Crystal, Symmetry, System, Theory, Remark, ⟨d⟩ from the Sb site to its 6 NNs [Å]
AuSbO₂, C2/m, -, DFT-PBEsol, -, 2.387
SnSb2O6, C2/c, -, DFT-r2SCAN, -, 2.008
FeSbO₄ (ferric antimonate), I4₁md, on the lattice of FeBiO4, DFT-r2SCAN, doubtful: two programs disagree under PBEsol, 2.071
Ca₂RuSbO₆, C2/m, -, DFT-r2SCAN, -, 1.990
Sc₄SnSbTe₂, P2/m, -, DFT-r2SCAN, -, 2.907